DFT results

Calculations on the (110) face of Fe3Co2Pt in No. 123 (film thickness 3.9 Å) with DFT (PBE) yield a work function φ of 4.80 eV.
With r²SCAN+rVV10, we obtain for an isolated sheet of 1T-Sc2CCl2 in No. 164 (thickness of 2 layers) an energy of cleavage of 0.25 J/m^2.